DFT results

perovskite SrTiO$_{3}$ with 1 Ti substituting for Sr and 1 Sr vacancy per 4 formula units, lowest arrangement found, stress-free, space group P1, pseudocubic axes a ≤ b ≤ c, single domain at 0 K and fixed strain / r2SCAN+rVV10 with PBEsol's Born charges and ε∞ (remark: this method missed its lab check; omits the quantum motion that keeps real SrTiO3 non-polar) / permittivity between fields of ±1 MV/cm (along b) 31.3 / polarization induced by 1 MV/cm (along b, in the stiffer sense) 2.65 μC/cm² / energy density stored at 1 MV/cm (along b, in the stiffer sense) 1.32 J/cm³ / polarization induced by 1 MV/cm (along b, in the softer sense) 2.71 μC/cm² / energy density stored at 1 MV/cm (along b, in the softer sense) 1.36 J/cm³
perovskite SrHfO$_{3}$ with 2 N substituting for O and 1 O vacancy per 8 formula units, lowest arrangement found, stress-free, space group P1, pseudocubic axes a ≤ b ≤ c, single domain at 0 K and fixed strain / PBEsol (remark: not checked against measurements) / permittivity between fields of ±1 MV/cm (along b) 30.9 / polarization induced by 1 MV/cm (along b, in the stiffer sense) 2.65 μC/cm² / energy density stored at 1 MV/cm (along b, in the stiffer sense) 1.32 J/cm³ / polarization induced by 1 MV/cm (along b, in the softer sense) 2.66 μC/cm² / energy density stored at 1 MV/cm (along b, in the softer sense) 1.33 J/cm³
rutile TiO$_{2}$ supercell (8 formula units) containing 1 oxygen vacancy and 1 Ba substituting for Ti, lowest arrangement found, stress-free, space group Cm, the ideal rutile cell's axes a ≤ b, single domain at 0 K and fixed strain / r2SCAN+rVV10 with PBEsol's Born charges and ε∞ (remark: this method missed its lab check; the rutile cell is partly reconstructed; undoped rutile TiO2 comes out much too soft) / permittivity between fields of ±1 MV/cm (along c) 28.4 / polarization induced by 1 MV/cm (along c, in the stiffer sense) 2.42 μC/cm² / energy density stored at 1 MV/cm (along c, in the stiffer sense) 1.20 J/cm³ / polarization induced by 1 MV/cm (along c, in the softer sense) 2.43 μC/cm² / energy density stored at 1 MV/cm (along c, in the softer sense) 1.21 J/cm³
(La, P) co-doped rutile TiO$_{2}$ with 1 La and 1 P on Ti sites in 8 formula units, lowest arrangement found, stress-free, space group P1, the ideal rutile cell's axes a ≤ b, single domain at 0 K and fixed strain / r2SCAN+rVV10 with PBEsol's Born charges and ε∞ (remark: this method missed its lab check; the rutile cell is partly reconstructed; undoped rutile TiO2 comes out much too soft) / permittivity between fields of ±1 MV/cm (along c) 28.2 / polarization induced by 1 MV/cm (along c) 2.41 μC/cm² / energy density stored at 1 MV/cm (along c) 1.20 J/cm³
rutile-type TiO$_{2}$–SiO$_{2}$ superlattice with (101) interfaces, 1 and 1 cation planes in turn, stress-free, space group P21, the ideal rutile cell's axes, single domain at 0 K and fixed strain / r2SCAN+rVV10 with PBEsol's Born charges and ε∞ (remark: this method missed its lab check; the cell is polar, so this may be a frozen ferroelectric's response; undoped rutile TiO2 comes out much too soft) / permittivity between fields of ±1 MV/cm (normal to the layers) 49.0 / polarization induced by 1 MV/cm (normal to the layers) 4.25 μC/cm² / energy density stored at 1 MV/cm (normal to the layers) 2.22 J/cm³
rutile-type TiO$_{2}$–SiO$_{2}$ superlattice with (100) interfaces, 1 and 3 cation planes in turn, stress-free, space group P2/m, the ideal rutile cell's axes, single domain at 0 K and fixed strain / r2SCAN+rVV10 with PBEsol's Born charges and ε∞ (remark: this method missed its lab check; undoped rutile TiO2 comes out much too soft) / permittivity between fields of ±1 MV/cm (normal to the layers) 15.8 / polarization induced by 1 MV/cm (normal to the layers) 1.31 μC/cm² / energy density stored at 1 MV/cm (normal to the layers) 0.65 J/cm³
perovskite SrTiO3 with 3 Ba for Sr in 4 formula units, lowest arrangement found, (111) film clamped to the lattice of SrRuO3, space group Pm, pseudocubic axes a ≤ b ≤ c, single domain at 0 K and fixed strain / r2SCAN+rVV10 with PBEsol's Born charges and ε∞ (remark: this method missed its lab check; for one orientation of the dopants; the cell is polar, so this may be a frozen ferroelectric's response; omits the quantum motion that keeps real SrTiO3 non-polar) / permittivity between fields of ±1 MV/cm (normal to the film) 72.3 / polarization induced by 1 MV/cm (normal to the film, in the stiffer sense) 4.76 μC/cm² / energy density stored at 1 MV/cm (normal to the film, in the stiffer sense) 2.25 J/cm³
(Al, Ta) co-doped rutile TiO$_{2}$ with 1 Al and 1 Ta on Ti sites in 8 formula units, lowest arrangement found, (101) film clamped to the lattice of SnO2, space group P1, the ideal rutile cell's axes, single domain at 0 K and fixed strain / PBEsol (remark: the same calculation in r2SCAN+rVV10 missed its lab check; for one orientation of the dopants; the cell is polar, so this may be a frozen ferroelectric's response; undoped rutile TiO2 comes out much too soft) / permittivity between fields of ±1 MV/cm (normal to the film) 96.1 / polarization induced by 1 MV/cm (normal to the film, in the stiffer sense) 6.84 μC/cm² / energy density stored at 1 MV/cm (normal to the film, in the stiffer sense) 3.34 J/cm³